Simulation summary

Crystal & System & Theory & Remark & Result \\
\hline
bare Al(111) & ordered monolayer of the amine C6H7N (R-NH2 → RNH2*, R = phenyl), 4.84 molecules per nm², 2 per cell & optB88-vdW on rev-vdW-DF2 geometries & not checked against measurements; a thicker slab binds a little more weakly; not every molecule is bonded to the surface & reaction energy per molecule (from the uncoated surface and the gas, negative if favourable) -0.95 eV \\
bare Pt(111) & ordered monolayer of the phosphonic acid C18H39O3P (R-PO(OH)2 → RPO3* + H2, R = octadecyl), 5 molecules per nm², 1 per cell & optB88-vdW on rev-vdW-DF2 geometries & not checked against measurements & reaction energy per molecule (from the uncoated surface and the gas, negative if favourable) -1.88 eV \\
bare Nb(110) & ordered monolayer of the thiol C8H18S (R-SH → RS* + ½ H2, R = octyl), 3.72 molecules per nm², 2 per cell & rev-vdW-DF2 & not checked against measurements & reaction energy per molecule (from the uncoated surface and the gas, negative if favourable) -3.34 eV; reaction energy per area (from the uncoated surface and the gas, negative if favourable) -12.4 eV/nm²; work function of the uncoated surface 4.70 eV \\
clean AlN(10$\bar{1}$0) & ordered monolayer of the phosphonic acid C6H2F5O3P (R-PO(OH)2 → RPO3H* + H*, R = pentafluorophenyl, H* on a surface anion), packing density 2.59 molecules/nm², 2 per supercell & r²SCAN+rVV10 on rev-vdW-DF2 geometries & not checked against measurements; protons moved, so the layer isn't quite the equation's product & reaction energy per molecule (from the uncoated surface and the gas, negative if favourable) -7.22 eV \\
bare Ir(111) substrate & ordered monolayer of the thiol C6HF5S (R-SH → RS* + ½ H2, R = pentafluorophenyl), packing density 3.93 molecules/nm², 2 per supercell & rev-vdW-DF2 & not checked against measurements; a thicker slab probably binds a little more strongly & reaction energy per molecule (from the uncoated surface and the gas, negative if favourable) -1.71 eV; reaction energy per area (from the uncoated surface and the gas, negative if favourable) -6.7 eV/nm² \\
bare Cu(111) & ordered monolayer of the alcohol C10H5F17O (R-OH → RO* + ½ H2, R = 1H,1H,2H,2H-perfluorodecyl), 2.6 molecules per nm², 1 per cell & r²SCAN+rVV10 on rev-vdW-DF2 geometries & not checked against measurements & reaction energy per molecule (from the uncoated surface and the gas, negative if favourable) -1.10 eV; work function of the uncoated surface 4.97 eV \\
bare Rh(111) substrate & ordered monolayer of the alkyne C10H18 (R-C≡CH → RCC* + ½ H2, R = octyl), packing density 4.6 molecules/nm², 2 per supercell & optB88-vdW on rev-vdW-DF2 geometries & not checked against measurements & reaction energy per molecule (from the uncoated surface and the gas, negative if favourable) -2.73 eV \\
bare Ta(110) & ordered monolayer of the phosphonic acid C11H23O3P (R-PO(OH)2 → RPO3H* + ½ H2, R = undec-10-enyl), 4.35 molecules per nm², 1 per cell & optB88-vdW on rev-vdW-DF2 geometries & not checked against measurements & reaction energy per molecule (from the uncoated surface and the gas, negative if favourable) -4.37 eV \\
bare Co(0001) & ordered monolayer of the carboxylic acid C7HF5O2 (R-COOH → RCOO* + ½ H2, R = pentafluorophenyl), 2.72 molecules per nm², 1 per cell & rev-vdW-DF2 & not checked against measurements & reaction energy per molecule (from the uncoated surface and the gas, negative if favourable) -1.29 eV; reaction energy per area (from the uncoated surface and the gas, negative if favourable) -3.5 eV/nm²; work function of the uncoated surface 5.23 eV \\
bare tetragonal SrTiO3(001), TiO2-ended & ordered monolayer of the alcohol C18H38O (R-OH → RO* + H*, R = octadecyl, H* on a surface anion), 4.95 molecules per nm², 3 per cell & BEEF-vdW on rev-vdW-DF2 geometries & not checked against measurements; protons moved, so the layer isn't quite the equation's product & reaction energy per molecule (from the uncoated surface and the gas, negative if favourable) -2.26 eV \\
clean RuO$_2$(110) & ordered monolayer of the carboxylic acid C7H6O2 (R-COOH → RCOO* + H*, R = phenyl, H* on a surface anion), packing density 2.55 molecules/nm², 1 per supercell & BEEF-vdW on rev-vdW-DF2 geometries & not checked against measurements; r2SCAN+rVV10's magnetism here may be an artefact; without spin, though the layer may be magnetic & reaction energy per molecule (from the uncoated surface and the gas, negative if favourable) -2.45 eV \\
clean TiN(100) & ordered monolayer of the phosphonic acid C11H23O3P (R-PO(OH)2 → RPO3H* + ½ H2, R = undec-10-enyl), packing density 3.2 molecules/nm², 2 per supercell & r²SCAN+rVV10 on rev-vdW-DF2 geometries & not checked against measurements & reaction energy per molecule (from the uncoated surface and the gas, negative if favourable) -4.13 eV; work function of the uncoated surface 2.79 eV \\
clean RuAl(110) & ordered monolayer of the phosphonic acid C4H11O3P (R-PO(OH)2 → RPO3H* + ½ H2, R = butyl), packing density 3.19 molecules/nm², 2 per supercell & optB88-vdW on rev-vdW-DF2 geometries & not checked against measurements; r2SCAN+rVV10's magnetism here may be an artefact & reaction energy per molecule (from the uncoated surface and the gas, negative if favourable) -2.52 eV \\
bare Au(111) & ordered monolayer of the amine C10H6F17N (R-NH2 → RNH2*, R = 1H,1H,2H,2H-perfluorodecyl), 2.75 molecules per nm², 1 per cell & BEEF-vdW on rev-vdW-DF2 geometries & not checked against measurements; without the herringbone reconstruction & reaction energy per molecule (from the uncoated surface and the gas, negative if favourable) -1.09 eV; work function of the uncoated surface 5.37 eV \\
bare Re(0001) substrate & ordered monolayer of the carboxylic acid C19H38O2 (R-COOH → RCOO* + ½ H2, R = octadecyl), packing density 3.81 molecules/nm², 1 per supercell & r²SCAN+rVV10 on rev-vdW-DF2 geometries & not checked against measurements & reaction energy per molecule (from the uncoated surface and the gas, negative if favourable) -3.03 eV; work function of the uncoated surface 5.18 eV \\
bare Ni(111) substrate & ordered monolayer of the thiol C8H18S (R-SH → RS* + ½ H2, R = octyl), packing density 3.85 molecules/nm², 1 per supercell & optB88-vdW on rev-vdW-DF2 geometries & not checked against measurements & reaction energy per molecule (from the uncoated surface and the gas, negative if favourable) -2.49 eV \\